Crystal	Space group	Theory	Remark	Result
Pd2AuAl	P4/mmm	r2SCAN	-	DOS at E<sub>F</sub> with SOC 0.18 per eV per atom
D024 Pt<sub>3</sub>Hf	-	r2SCAN	metallic, and in good metals electrons carry most of the heat	ratio of bulk modulus to shear modulus 2.21; speed of longitudinal sound waves 4.52 km/s; transverse speed of sound 2.40 km/s; mean sound speed 2.68 km/s; characteristic Debye temperature Θ 316 K; minimum lattice thermal conductivity κ<sub>min</sub> 0.81 W/m-K
RhTiZrHf	#44	r2SCAN	-	average atomic basin volume of hafnium from Bader analysis 17.4 Å³; average atomic basin volume of zirconium from Bader analysis 17.4 Å³; average atomic basin volume of titanium from Bader analysis 13.8 Å³; average atomic basin volume of rhodium from Bader analysis 24.9 Å³
ZnNb<sub>2</sub>Ti	#99	r2SCAN	-	ρ × λ (worst axis) 23.0 ×10⁻¹⁶ Ω m²
WBaN<sub>3</sub>	#1	r2SCAN	-	E(VB) − E(VB−1) 0.51 eV
Ca2EuI6	C2/m	r²SCAN+rVV10	-	calculated band gap E<sub>g</sub> 1.07 eV
CuRuF7	Imma	r²SCAN+U	-	volume per atom 14.9 A^3/atom
Chevrel phase Mo<sub>6</sub>CaS<sub>8</sub>	-	r2SCAN	-	interband part of Im ε(ω) at a photon energy of 3 eV 12; interband part of Im ε(ω) at a photon energy of 5 eV 11
NaKCsAs	#164	r²SCAN+rVV10	-	n(As 4p) per atom summed over filled states 4.8; band center ε_4p − E<sub>VBM</sub> of occupied As states -0.40 eV
Sc2Mg2Ti	I4/mmm	r2SCAN	-	largest spin magnetic moment in an atom-centered sphere 1.10 Bohr magnetons
orthorhombic RbFeCl₃·2H₂O	Pcca	r²SCAN+U	-	n(Rb 4p) per atom summed over filled states 6.0; band center ε_4p − E<sub>VBM</sub> of occupied Rb states -9.99 eV; n(Fe 3d) per atom summed over filled states 6.2; band center ε_3d − E<sub>VBM</sub> of occupied Fe states -3.31 eV; n(O 2p) per atom summed over filled states 5.0; band center ε_2p − E<sub>VBM</sub> of occupied O states -5.59 eV
NaLiMgSe2	P3m1	r2SCAN	-	minimum lithium–selenium bond distance d<sub>min</sub> 2.52 Å; minimum magnesium–selenium bond distance d<sub>min</sub> 2.53 Å; minimum sodium–selenium bond distance d<sub>min</sub> 2.97 Å